DFT results

PbSiSn2 (space group R3m)
functional: DFT (PBEsol)
density: 6.106 g/cm³
mean distance to the nearest neighbour: 2.677 Å
lattice constant a: 4.462 Å
lattice constant c: 22.37 Å
mean distance from Sn to its 4 nearest neighbours: 2.759 Å